{"formula": "the gas-phase reaction Hf(iBu)(OMe)3 → Hf(OMe)3 + iBu", "xc": "PBE0-D3(BJ)", "remark": "not checked against measurements", "reaction entropy change at 298 K, 1 bar [J/(mol K)]": 205}
{"formula": "Ga_As defect near the Al2O3-on-In0.5Ga0.5As(110) interface", "case": "3.1 Å into the In0.5Ga0.5As from interface 1, the upper (110) face of In0.5Ga0.5As against Al2O3, at a site bonded to 2 Ga + 2 In", "xc": "hybrid DFT (HSE06)", "remark": "one site in one model; a metastable level; this method missed its lab check", "defect transition level (+2/+1) above EV of In0.5Ga0.5As [eV]": 0.07, "EC − Et (+2/+1, In0.5Ga0.5As) [eV]": 0.45, "ε(+2/+1) − E_VBM, a-Al2O3 [eV]": 4.15, "trap depth below the conduction band of amorphous Al2O3, +2/+1 transition [eV]": 1.29}
{"formula": "AlN", "sg": "P63mc", "case": "cleavage through a sheet of Cd on Al sites in the (10-10) plane, wurtzite structure, 1.62 Cd per nm² or 1 per 4 primitive cells of the plane, neutral cell, cut between atomic planes 1.79 Å apart, with Al and N outermost on both sides", "xc": "r²SCAN+rVV10 on r²SCAN geometries", "remark": "not checked against measurements; may depend on the slab's thickness", "E_seg per Cd atom (bulk → relaxed cleavage surface, negative values weaken cohesion) [eV]": -2.01, "relative change in relaxed W_sep vs. the pure crystal [%]": -10.0, "relaxed cleavage energy (sum over both faces) [J/m^2]": 4.72}
{"formula": "YAG (Al5Y3O12)", "case": "Cd_Y defect", "xc": "DFT (r2SCAN)", "remark": "this charge state isn't settled", "cadmium Bader net charge at a total defect charge of +2 [e]": 1.41, "cadmium Bader net charge at a total defect charge of +1 [e]": 1.40}
{"formula": "gaseous WCp", "case": "name: (cyclopentadienyl)tungsten", "xc": "binary-encounter-Bethe (BEB) theory on G0W0 levels//ωB97X-D3(BJ)", "remark": "not checked against measurements; a ground state's spin is unsure; a structure keeps a stray imaginary mode", "total electron-impact ionization cross section at the peak [Å²]": 20.0, "position of the maximum in the electron ionisation cross-section [eV]": 63}
{"formula": "bare tetragonal W2N(001), of the β-Mo2N type", "case": "ordered monolayer of the thiol C18H38S (R-SH → RS* + ½ H2, R = octadecyl)", "xc": "rev-vdW-DF2", "remark": "this kind of calculation missed its lab check", "surface density that minimises the energy per molecule, of the two values 3.64 and 5.46 [molecules/nm²]": 3.64}
{"formula": "F-modified Mo(100) (10.1 F nm⁻² added to the bare surface)", "case": "recoil ejection of F from the surface, kick along the outward normal to the F atom, which has 2 F-Mo bonds to the surface and is outermost, 0.79 nm² cell at 0 K, one trajectory after a recoil of 5.968 eV", "xc": "r²SCAN molecular dynamics", "peak retarding force on the recoiling fluorine atom [eV/Å]": 3.09, "F height change z − z0 at the peak restoring force [Å]": 0.63, "emission angle with respect to the normal at the moment the fluorine escapes the surface [°]": 0, "E_kin,∥(F) on clearing the surface [eV]": 0.00, "substrate kinetic energy as the fluorine atom escapes from the surface [eV]": 0.09, "largest substrate-atom displacement u_max at the instant the emitted F gets clear [Å]": 0.08}
{"formula": "a Si vacancy near the interface of Si3N4 on Si(001)", "case": "3.8 Å into the Si from interface 1, at a site bonded to 4 Si", "xc": "hybrid DFT (HSE06)", "remark": "one site in one model; a metastable level; includes a wider rearrangement of the stack; this method missed its lab check", "(+2/+1) charge transition level above the Si VBM [eV]": 0.17, "thermodynamic transition level (+2/+1), energy below the conduction band minimum of Si [eV]": 0.95, "ε(+2/+1) − E_VBM, a-Si3N4 [eV]": 1.71, "trap depth below the conduction band of amorphous Si3N4, +2/+1 transition [eV]": 2.74}
{"formula": "VN", "sg": "#187", "case": "gallium diffusion via vacancies, on V's site, paired with a vacancy of V", "xc": "optB86b-vdW on r²SCAN geometries", "remark": "the same calculation in r2SCAN missed its lab check; a structure wasn't relaxed in its final electronic state", "extrinsic diffusion activation energy (fixed vacancy concentration) [eV]": 2.10}
{"formula": "hydroxylated rutile SnO2(110), with 4.7 terminal OH and 4.7 bridging OH per nm²", "case": "ordered monolayer of the silanetriol C18H40O3Si (O-H* + R-Si(OH)3 → O-Si(OH)2R* + H2O, R = octadecyl)", "xc": "optB88-vdW on rev-vdW-DF2 geometries", "remark": "this kind of calculation missed its lab check; sensitive to the slab's thickness; the silanes aren't cross-linked", "surface density that minimises the energy per molecule, of the two values 3.11 and 4.66 [molecules/nm²]": 3.11}
{"formula": "Ge-doped BP (F-43m, 6.7×10²⁰ cm⁻³, 1.56% of B sites substituted)", "case": "periodic array of neutral dopants, at the undoped r2SCAN lattice, no spin-orbit coupling", "xc": "HSE06 on r²SCAN geometries", "remark": "this method missed its lab check", "EF − EV [eV]": 2.072, "electron effective mass from the plasma frequency [m_e]": 0.367, "unscreened plasma energy ħω_p [eV]": 1.59}
{"formula": "OH-terminated α-cristobalite SiO2(101) with 4.9 single Si-OH groups per nm²", "case": "band of the symmetric Ga-C stretch of CH3 bonded to Ga (one mode per cell) at the reacting site after the step Hf-O-H* + GaMe3 → Hf-O-GaMe2* + CH4 (earlier: HfCl4 binds at O-H and loses Cl as HCl, then H2O replaces the grafted group's Cl with OH, releasing HCl (three times)), 1.6 nm² cell", "xc": "rev-vdW-DF2", "remark": "the product may have lower forms", "bond length averaged over the stretching bonds [Å]": 1.960}
{"formula": "ZnInGaO4", "sg": "R3m", "case": "interstitial Al, ordered model, charge +3, no free-carrier scattering, 1e20 defects/cm³, averaged over directions", "xc": "HSE06 (partly with r²SCAN force constants) + T-matrix and Boltzmann transport", "remark": "the same calculation in r2SCAN missed its lab check on dopants that give free carriers; the defect's scattering is probably a little low; the real, disordered material conducts heat much less well", "κL (300 K, massless defect, IFC perturbation only) [W/mK]": 15.0}
{"formula": "S-modified Cu(110) (8.4 S nm⁻² added to the bare surface)", "case": "recoil ejection of S from the surface, kick along the outward normal to the S atom, which has 4 S-Cu bonds to the surface and is outermost, 0.72 nm² cell at 0 K", "xc": "r²SCAN molecular dynamics", "remark": "not checked against measurements", "estimated kinetic energy remaining in the outward motion of S once free of the surface, given a recoil of 6.292 eV [eV]": 0.07, "estimated kinetic energy remaining in the outward motion of S once free of the surface, given a recoil of 7.112 eV [eV]": 1.26}
{"formula": "antipolar Pbca-HfO2 with 6.25% of the host cations replaced by yttrium and 1.56% of the oxygen sites left vacant to compensate", "case": "clamped to the polar phase's (001) plane at +3% biaxial strain, in its own lowest orientation, one quasi-random Hf30Y2O63 cell", "xc": "r²SCAN+rVV10", "average Bader charge of Y [e]": 2.26, "average Bader charge of Hf [e]": 2.73, "average Bader charge of O [e]": -1.37}
{"formula": "gas-phase abstraction Rh(EtCp)(chd) + CH3 → Rh(cyclo[CH2CHCHCHCHCH])(EtCp) + CH4", "case": "chd: 1,3-cyclohexadiene", "xc": "transition-state theory with Eckart tunneling on ωB97M-V//ωB97X-D3(BJ)", "remark": "not checked against measurements", "log10 of the bimolecular rate constant in cm³/(molecule·s) at 100 °C (high-pressure limit)": -17.3, "log10 of the bimolecular rate constant in cm³/(molecule·s) at 200 °C (high-pressure limit)": -16.6, "log10 of the bimolecular rate constant in cm³/(molecule·s) at 300 °C (high-pressure limit)": -16.0, "log10 of the bimolecular rate constant in cm³/(molecule·s) at 400 °C (high-pressure limit)": -15.6}
{"formula": "otherwise hydrogen-terminated 4H-SiC(0001) surface with steps one bilayer high", "case": "reaction CH3* + H* → CH2* + H2(g) (elimination from an adsorbed fragment; the group's H leaves with the other site's H) at two neighbouring atoms of a step's edge (C-CH3 and C-H), 2.62 nm² cell", "xc": "transition-state theory on r²SCAN+rVV10", "remark": "not checked against measurements; a lower path may exist; the saddle may be that of another motion", "log₁₀ of the first-order rate constant for barrier crossing at 1100 °C, in s⁻¹": 1.2, "log₁₀ of the first-order rate constant for barrier crossing at 1350 °C, in s⁻¹": 3.5, "log₁₀ of the first-order rate constant for barrier crossing at 1600 °C, in s⁻¹": 5.2}
{"formula": "pseudomorphic Al0.25Ga0.75N layer on a GaN(0001) substrate", "case": "interstitial H (charge +1; 5.3 Å into the Al0.25Ga0.75N from the interface at the Ga face (0001) of GaN; nearest its centre are H at 0.0 Å, N at 1.0 Å and Al at 2.0 Å) in a stack", "xc": "PBEsol on HSE06 geometries", "remark": "atoms' shifts narrowly missed their lab check; one small model of the interface; the alloy is an ordered stand-in", "initial-state shift in the 1s binding energy of one nitrogen atom caused by the defect centered 1.0 Å away [eV]": 0.85, "initial-state shift in the 2p binding energy of one aluminum atom caused by the defect centered 2.0 Å away [eV]": 0.94, "defect-induced ΔEB(Ga 2p) (initial state, averaged over 3 atoms 2.4 Å from the defect center) [eV]": 0.30, "defect-induced ΔEB(N 1s) (initial state, averaged over 3 atoms 2.6 Å from the defect center) [eV]": 0.40, "defect-induced ΔEB(N 1s) (initial state, averaged over 6 atoms 3.3 Å from the defect center) [eV]": 0.29, "defect-induced ΔEB(Ga 2p) (initial state, averaged over 2 atoms 3.4 Å from the defect center) [eV]": 0.28}
{"formula": "amorphous oxide with a metal composition of In:Ga:Zn = 5:1:3", "case": "O atom (bonded to 3 In and 1 Zn; 3.72 Å from the defect) at interstitial H (charge +1; as a hydroxyl; nearest metals Ga at 2.5 Å, In at 2.6 Å, In at 2.6 Å, In at 2.9 Å and In at 3.1 Å)", "xc": "HSE06 on r²SCAN geometries", "remark": "such values missed their lab check; a learned potential made the glass", "¹⁷O quadrupole coupling constant (C_Q) [MHz]": 1.91}
{"formula": "an extra Li atom in amorphous Ni55W45", "case": "relaxed from the largest voids, mean over sites", "xc": "RPBE on r²SCAN geometries", "remark": "not checked against measurements; a learned potential made the glass; other atoms move most in some hops; some hops end in hardly any well", "saddle-point solution energy of the lowest-barrier hop vs. bulk Li [eV]": 2.32}
{"formula": "amorphous oxide with a metal composition of In:Ga:Zn = 3:2:1", "case": "O atom (bonded to 1 In and 2 Ga; to 2 In and 2 Ga without the defect; 3.22 Å from the defect) at interstitial H (charge -1; as a hydroxyl; nearest metals Ga at 2.4 Å, In at 2.8 Å, In at 3.0 Å, In at 3.2 Å and Ga at 3.2 Å)", "xc": "HSE06 on r²SCAN geometries", "remark": "such values missed their lab check; a learned potential made the glass; it may ionize in a larger cell; metals trap two of the electrons, and in HSE06 such forms are almost never as stable as charge +1; includes a lasting rearrangement of the glass", "¹⁷O quadrupole coupling constant (C_Q) [MHz]": 5.06}
{"formula": "a single Cl adatom on bare GaN(10-10)", "xc": "transition-state theory on r²SCAN+rVV10", "remark": "this method missed its lab check on barriers", "adatom hop rate per path along the second-easiest diffusion direction at 25 °C [s⁻¹]": 4.1e-15, "adatom hop rate per path along the second-easiest diffusion direction at 100 °C [s⁻¹]": 1.2e-09, "adatom hop rate per path along the second-easiest diffusion direction at 250 °C [s⁻¹]": 0.0019, "adatom hop rate per path along the second-easiest diffusion direction at 400 °C [s⁻¹]": 5.2}
{"formula": "cubic diamond (C)", "case": "Si_C–C_i complex, charge +1, spin 1/2, about Cs symmetry, nucleus: C with 3 C at 1.40 to 1.49 Å and 1 Si at 1.78 Å, 2.12 Å from the atom with the most spin", "xc": "hybrid DFT (HSE06)", "smallest-magnitude principal value of the ¹³C hyperfine tensor [MHz]": 82.4, "A(¹³C) principal value (second largest in magnitude) [MHz]": 86.0, "principal ¹³C hyperfine coupling constant of largest magnitude [MHz]": 119, "core-polarization correction to the ¹³C Fermi-contact hyperfine coupling [MHz]": -11.1}
{"formula": "the aqueous cleavage of the Si-N bond of Si(NHSiH3)2(NH2)-NHSiH3 (a cluster model of silicon nitride) by HF2⁻ with NH4⁺", "case": "3 further explicit waters, etchant at 1 mol/L, its parts already together, associative path", "xc": "ωB97M-V/C-PCM//B3LYP-D4", "remark": "this method missed its lab check; probably overstates the barrier, as another protonated group would leave first; ωB97M-V's Si-N barriers are far below those from measured etch rates", "Gibbs free energy barrier at 25 °C (largest rise from the reactants or any preceding minimum) [kJ/mol]": 45.4, "per-bond log10 TST rate (rate in s⁻¹) for 1 M preassociated etchant at T = 25 °C": 4.8}
{"formula": "alpha-Al2O3", "case": "F_O–N_O complex, charge -1, spin 1/2, about C1 symmetry, nucleus: O with 4 Al at 1.86 to 1.90 Å, 1.87 Å from the atom with the most spin", "xc": "r²SCAN on HSE06 geometries", "remark": "this charge is never the stable one; the sign means little, as η is near 1", "¹⁷O nuclear quadrupole coupling e²Qq/h [MHz]": -1.86}
{"formula": "reaction Al(CH3CH(CH2)CH3)2(MeCp)* → Al(CH3CH(CH2)CH3)(MeCp)* + CH3CH(CH2)CH3* on Al-terminated D023-ZrAl3(110)", "xc": "r²SCAN+rVV10//rev-vdW-DF2", "remark": "the same calculation in rev-vdW-DF2 missed its lab check", "activation barrier relative to the adsorbed reactant [eV]": 0.08, "transition-state energy referenced to the vapour-phase reactant [eV]": -1.28}
{"formula": "N vacancy with added H and F near the interface of Al2O3 on GaN(0001)", "case": "1.5 Å into the GaN from interface 1, the Ga face, (0001), of GaN against Al2O3", "xc": "hybrid DFT (HSE06)", "remark": "one site in one model; the defect moves or rebonds away from this site; includes a wider rearrangement of the stack; its depth differs with its charge; not checked against measurements", "fixed-charge (q = +2) binding energy relative to free H and F atoms, positive if bound [eV]": 6.12, "binding energy (positive if bound) relative to a free H atom and a free F atom (Fermi level at mid-gap of GaN) [eV]": 6.25}
{"formula": "the aqueous cleavage of the Ge-O bond of Ge(OH)3-OGe(OH)3 (a cluster model of GeO2) by HF", "case": "2 further explicit waters, etchant at 1 mol/L, associative path", "xc": "ωB97M-V/C-PCM//B3LYP-D4", "remark": "this method missed its lab check; the change with temperature is unreliable", "log₁₀(k_TST/s⁻¹) per bond (80 °C, [etchant] = 1 M)": 4.0}
{"formula": "O penetration into Ir(111)", "case": "1.7 O atoms/nm², from its most stable site up to 2.15 Å deep to that 2.15 to 4.3 Å deep", "xc": "r²SCAN+rVV10 on rescaled rev-vdW-DF2 geometries", "remark": "not checked against measurements; magnetic, but relaxed without spin; the saddle leads to a state with a displaced host atom; not the effective barrier, as the route passes a lower minimum that would trap the atom", "saddle-point energy relative to the initial site, ZPE not included [eV]": 3.35}
{"formula": "Si(100)-(2×1), with one F on each dimer atom", "case": "one impact of a neutral 25 eV Ne atom, incident along the normal, aimed at a point 0.1 Å from the highest Si atom, on a line that passes 0.59 Å from F 1.5 Å above the top and 0.10 Å from Si at the top, slab at 0 K, depths below the host's highest atom, negative above it", "xc": "r²SCAN molecular dynamics", "remark": "one trajectory, not a mean", "nearest-neighbor distance dNN of the projectile at 32.2 fs [Å]": 1.75, "nearest-neighbor distance dNN of the projectile at 48 fs [Å]": 2.05, "nearest-neighbor distance dNN of the projectile at 81 fs [Å]": 2.34, "nearest-neighbor distance dNN of the projectile at 97.9 fs [Å]": 2.14, "nearest-neighbor distance dNN of the projectile at 119.4 fs [Å]": 2.22, "nearest-neighbor distance dNN of the projectile at 158.4 fs [Å]": 3.05}
{"formula": "amorphous Ga-Zn-O with Ga:Zn = 1:1", "case": "Ga atom (bonded to 4 O; 2.39 Å from the defect) at interstitial H (charge +1; as a hydroxyl; nearest metals Ga at 2.4 Å, Ga at 2.5 Å, Ga at 2.6 Å, Zn at 2.9 Å and Zn at 3.1 Å)", "xc": "HSE06 on r²SCAN geometries", "remark": "such values missed their lab check; a learned potential made the glass; includes a lasting rearrangement of the glass", "⁷¹Ga quadrupole coupling C_Q (eQV_zz/h) [MHz]": -26.9}
{"formula": "InP", "sg": "F-43m", "case": "ordered alloy with N on 1 of 8 P sites, neutral In8P7N cell of symmetry F-43m, in tension along [111], other stresses relaxed", "xc": "DFT (r2SCAN)", "remark": "past the peak, where the crystal may have given way", "true stress σ at a tensile strain of 10.3% [GPa]": 7.21}